Computed values

MgCu2 (space group Fd-3m, no. 227) was studied in r²SCAN, where its length of lattice vector a equals 6.962 Å. As measured, it has a = 7.034 Å (C15).

GaVC2 (space group R3m) was studied in PBEsol, where its min. optical phonon freq. at Γ (imag. as negative) equals 153.6 1/cm.

Within LDA, nitrogen-site carbon in ScGa2AlN4 (space group P-42m, no. 111) (25% C substitution) is found to have a total spin magnetic moment of the cell of 1 μ_B and a largest local magnetic moment (spin contribution) of 0.645 μ_B.

A neutral P vacancy in wurtzite GaP (space group P63mc) (36-atom cell) was studied in PBE (remark: doubtful), where its total spin magnetic moment of the cell equals 0.320 μ_B and its largest local magnetic moment (spin contribution) equals 0.019 μ_B.

The (111) surface plane of cuprite cuprous oxide (9.7 Å slab) was studied in MACE-MPA-0 (machine-learned potential), where its E_surf equals 0.78 J m-2.

Within HSE06@PBE, MgZnSn2O6 (space group R3, no. 146) is found to have a calculated max. energy gap near E_F of 3.492 eV and a calculated energy of the lowest unoccupied state relative to the highest occupied state of 3.492 eV.

Within PBE, cobalt-site gold in Co2Ag (space group P-3m1, no. 164) (5.56% Au substitution) is found to have a length of lattice vector a of 2.680 Å, a c-axis lattice parameter of 6.573 Å, an average bond length at the dopant site (12 nearest neighbors) of 2.740 Å and a per-atom volume change ΔV/V_0 of 2.145 %.

ZrTa3C4 (space group P2_1/m, no. 11) was studied in r²SCAN, where its calculated band gap equals 0.00 eV.